Computed values

formula  space group  system  method  remark  result
orthorhombic Ba5Se3STe  #44  -  LDA  doubtful: it includes the strain energy of another functional's geometry  energy of mixing from Ba5Se4Te and Ba5S4Te in the Immm structure 4.715 meV/atom
hexagonal NiIn6Bi2  #189  (10-10)-oriented surface, film thickness 13.8 Å  r2SCAN  -  density of states within about 0.2 eV of the Fermi level 0.403 states/eV per atom
monoclinic Ca3NbVO8  #8  -  PBEsol  -  hole mass (harmonic mean over directions) 2.414 m_e
cubic Ba2YMoO6  #225  Co atom occupying an Y lattice site (Co_Y), substituted fraction x = 1/4  r2SCAN  -  density of states within about 0.4 eV of the Fermi level 0.213 states/eV per atom; net spin moment of the cell 0.004 μB; largest spin moment on one atom 2.341 μB
rhombohedral MgSnSi2O6  #146  -  r²SCAN-L  doubtful  mean electron mass 1.43 electron masses
tetragonal LiCu4Zn4  #139  -  r²SCAN+SOC  -  density of states within about 0.4 eV of the Fermi level 0.257 states/eV per atom
chalcopyrite AgGaSe2  I-42d  Re substituting for Ga, 1 in 8  DD-RSH-CAM  -  calculated gap between filled and empty levels 0.947 eV
rhombohedral LiBiZr2O6  #146  -  PBEsol  -  shear modulus (Hill average) 41.44 GPa; Young's modulus (Hill average) 108.4 GPa; elastic constant C11 171.3 GPa; elastic constant C12 73.39 GPa
tetragonal Al2PAs  #122  -  rSCAN  -  hole mass (harmonic mean over directions) 0.315 m_e
hexagonal NbAu2  #191  vanadium atom occupying a Nb lattice site, substituted fraction x = 1/9  HSE06  doubtful  net spin moment of the cell 2.421 μB
monoclinic Sc7AlN8  #10  C atom occupying a N lattice site (C_N) (site 3 of 4), substituted fraction x = 1/16  r2SCAN  -  lattice constant a 5.466 Å; lattice constant b 3.153 Å; lattice constant c 10.46 Å; mean distance from the doped site to its 6 nearest neighbours 2.233 Å; change in volume per atom 0.777 %
monoclinic Hf6ZrNbN8  #5  -  OFR2  -  density of states within about 0.4 eV of the Fermi level 0.304 states/eV per atom
monoclinic InGa5Al2P8  #6  neutral Al antisite on the Ga site (Al_Ga) (site 1 of 5), supercell of 32 atoms  HSE06  -  calculated widest gap near the Fermi level 2.184 eV; calculated gap between filled and empty levels 2.184 eV
tetragonal Nb2IrRh  #123  neutral Nb antisite on the Ir site (Nb_Ir), 32-atom cell, μi = μi(pure element)  r²SCAN+D3(BJ)+SOC  doubtful: it includes the strain energy of another functional's geometry  defect formation energy 1.77 eV
hexagonal La5Sn3Br  #193  neutral La-site vacancy (V_La) (7-fold site), 36-atom cell, μi = μi(pure element)  HSE06  doubtful: it includes the strain energy of another functional's geometry  defect formation energy 2.37 eV
tetragonal CoTi2Si2  #127  (100)-oriented surface, film thickness 8.8 Å  HSE06  -  density of states within about 0.2 eV of the Fermi level 0.375 states/eV per atom